Computed values

According to PET-OMat-S (machine-learned potential), ZrRuN₂ (R-3m, rhombohedral) (sheared by +1.2% between the [0001] and [1-100] axes) (remark: without LO-TO splitting) has a maximum zone-center phonon frequency (no LO-TO splitting) of 597 cm^-1.